Task: estimate the transition-state theory on RPBE//r2SCAN+rVV10 result for the reaction O-ZrCl3* + H2O → O-ZrCl2(OH)* + HCl (co-reactant's ligand exchange; following O-H* + ZrCl4 → O-ZrCl3* + HCl; the grafted Zr is bonded to one O and one OH of the surface) on alpha-cristobalite SiO2 (101) surface, single silanol coverage 4.9 /nm² (1.63 nm² supercell) (remark: r2SCAN+rVV10 missed its lab check on barriers; the products lie above the transition state).
Answer: base-10 logarithm of the rate constant (s⁻¹) at 400 °C, with the adsorbed state as the initial state 8.3

Task: estimate the transition-state theory on r2SCAN+rVV10 result for the reaction aniline → NHPh* + H* (by N-H scission, opening one of the surface's Si-Ge bonds) on Si0.5Ge0.5(100)-(2×1):H (1 H per dimer atom) (10 Pa gas pressure, 1.22 nm² cell) (remark: this method missed its lab check on sticking probabilities; one random arrangement of the alloy).
Answer: Arrhenius activation energy of the reaction from the adsorbed state at 250 °C 0.91 eV, log10 of the first-order pre-exponential factor for reaction of the adsorbed species in s⁻¹ at 250 °C 11.2, log10[k(250 °C)/s⁻¹] for the adsorbed precursor state reacting 2.5, log10 of the reverse rate constant in s⁻¹ at 250 °C 1.9 and log10 of the forward turnover frequency in s⁻¹ at 250 °C, neglecting the reverse reaction -6.5

Task: estimate the hybrid DFT (HSE06) result for a regular Si-O bond near the interface of SiO2 on Si0.75Ge0.25(001) strained to Si (0.6 Å into the Si0.75Ge0.25 from interface 1, total charge 0, reaction: Si-O + H2 → Si-H + H-O) (remark: one path at one site in one model; not checked against measurements).
Answer: reverse activation energy 0.68 eV

Task: estimate the DFT (r2SCAN) result for an O atom (bonded to 2 In and 1 Zn; 3.72 Å from the defect) at an O vacancy holding two H (charge +2; as one H on metal and a hydroxyl; the missing O was bonded to 3 In; nearest metals In at 2.0 Å, In at 2.1 Å, In at 2.3 Å, Zn at 3.1 Å and In at 3.2 Å) in InGaZnO4 in the amorphous state (remark: not checked against measurements; a learned potential made the glass; without the cell's charged background, about 0.2 eV higher per unit of positive charge; with the core hole its sign may differ).
Answer: initial-state ΔBE(O 1s) vs. the O mean in the defect-free film -0.49 eV and initial-state contribution to the O 1s binding energy shift, referenced to the same atom with no defect present 0.01 eV